## MgCo2 [Fd-3m]
GGA-PBEsol results
density of states within about 0.2 eV of the Fermi level: 1.121 states/eV per atom
spin polarisation near the Fermi level: -68.08 %
shear modulus (Hill average): 63.55 GPa
Young's modulus (Hill average): 165.3 GPa
elastic constant C11: 204.1 GPa
elastic constant C12: 105.0 GPa

## CoNi2Cu5 [C2/m]
r²SCAN results
density of states within about 0.2 eV of the Fermi level: 0.729 states/eV per atom
spin polarisation near the Fermi level: -55.06 %
largest spin moment on one atom: 1.975 μB

## TaAu5 [P4/mmm], uniaxial strain ∥ [100]: +1.5%
LAK results
density of states within about 0.2 eV of the Fermi level: 0.398 states/eV per atom

## quaternary Heusler CrFeCoGe [F-43m], -1.6% biaxial strain in the (001) plane
HSE12s results
density of states within about 0.2 eV of the Fermi level: 0.435 states/eV per atom
spin polarisation near the Fermi level: -33.53 %
largest spin moment on one atom: 2.824 μB

## PdNi5 [P-62m]
LDA (VWN) results
density of states within about 0.2 eV of the Fermi level: 1.970 states/eV per atom
spin polarisation near the Fermi level: -82.98 %
largest spin moment on one atom: 0.683 μB

## Mn2NiPd [P4/nmm]
LDA results
remark: not the ground state; doubtful: it relaxed to a cell whose proportions differ from the given one's by over 8%
density of states within about 0.2 eV of the Fermi level: 1.467 states/eV per atom
spin polarisation near the Fermi level: 16.37 %
largest spin moment on one atom: 0.914 μB
magnetocrystalline anisotropy (positive for an easy axis): 0.014 meV/atom
magnetocrystalline anisotropy per volume (positive for an easy axis): 0.200 MJ/m³
orbital moment of the most magnetic element: 0.008 μB

## Sr2Pt4SnGeSi2 [P-4m2], at 8 GPa
TPSS results
density of states within about 0.2 eV of the Fermi level: 0.408 states/eV per atom

## Ti2Si [Cmcm]
MGGAC results
density of states within about 0.2 eV of the Fermi level: 0.852 states/eV per atom

## Zr5S4 [I4/m], at a pressure of 10 GPa
GGA-PBEsol results
density of states within about 0.2 eV of the Fermi level: 0.605 states/eV per atom

## Fe5Ge [P-3m1], with the lattice vectors of Fe5Sn
GGA-PBEsol results
density of states within about 0.2 eV of the Fermi level: 0.878 states/eV per atom
spin polarisation near the Fermi level: -31.57 %
largest spin moment on one atom: 2.498 μB
magnetocrystalline anisotropy (positive for an easy axis): 0.088 meV/atom
magnetocrystalline anisotropy per volume (positive for an easy axis): 1.142 MJ/m³
orbital moment of the most magnetic element: 0.062 μB

## AgCu4NiAl2 [Pm], on the lattice of AgCu4NiSn2
GGA-PBEsol results
density of states within about 0.2 eV of the Fermi level: 0.410 states/eV per atom

## AuCu [Pm-3m], +1.2% isotropic strain within the (001) plane
r²SCAN results
density of states within about 0.2 eV of the Fermi level: 0.291 states/eV per atom
mean Fermi velocity: 11.16 10⁵ m/s
mean in-plane stress, positive in tension: -0.333 GPa

## HfTa2C [Cmmm], +3% uniaxial strain along [100], other dimensions held
GGA-PBEsol results
density of states within about 0.2 eV of the Fermi level: 0.529 states/eV per atom
mean Fermi velocity: 4.055 10⁵ m/s
energy relative to the unstrained cell: 15.20 meV/atom
uniaxial stress, positive in tension: 10.17 GPa

## B5N2PAs2 [R3m]
GGA-PBEsol results
density of states within about 0.2 eV of the Fermi level: 0.034 states/eV per atom

## Ba2ZnMg [Imm2], with the lattice vectors of Ba2ZnAl
r2SCAN+SOC results
remark: doubtful
density of states within about 0.2 eV of the Fermi level: 0.940 states/eV per atom

## Ta4Pt5 [I4/mmm], with the lattice vectors of Ta4Co5
optB86b-vdW results
density of states within about 0.2 eV of the Fermi level: 0.776 states/eV per atom

## NiAgAl3 [Cm]
rev-vdW-DF2 results
density of states within about 0.2 eV of the Fermi level: 0.305 states/eV per atom

## Ca2TaO3 [Immm], at a pressure of 4 GPa
r²SCAN results
density of states within about 0.2 eV of the Fermi level: 0.381 states/eV per atom

## Fe2PtPd [Pmmm]
AM05 results
density of states within about 0.2 eV of the Fermi level: 0.645 states/eV per atom
mean Fermi velocity: 4.478 10⁵ m/s
spin polarisation near the Fermi level: -47.35 %
largest spin moment on one atom: 2.866 μB

## Ba3Ni [Cmmm]
r2SCAN+rVV10 results
density of states within about 0.2 eV of the Fermi level: 0.745 states/eV per atom
mean Fermi velocity: 3.084 10⁵ m/s

## Y2Ni4AlGe3 [P-4m2], +1.5% uniaxial strain along [100]
GGA-PBEsol results
density of states within about 0.2 eV of the Fermi level: 0.604 states/eV per atom
energy relative to the unstrained cell: 1.667 meV/atom
uniaxial stress, positive in tension: 2.136 GPa

## SrCoCuZn [R3m]
HSE12s results
density of states within about 0.2 eV of the Fermi level: 0.462 states/eV per atom
spin polarisation near the Fermi level: -15.80 %
largest spin moment on one atom: 2.035 μB

## Sr4CaHg [P4/mmm]
HSE06 results
density of states within about 0.2 eV of the Fermi level: 0.939 states/eV per atom
shear modulus (Hill average): 8.04 GPa
Young's modulus (Hill average): 20.57 GPa
elastic constant C11: 28.74 GPa
elastic constant C12: 6.88 GPa
elastic constant C13: 11.93 GPa

## Au3Cd [I4/mmm]
LDA results
density of states within about 0.2 eV of the Fermi level: 0.297 states/eV per atom
mean Fermi velocity: 12.82 10⁵ m/s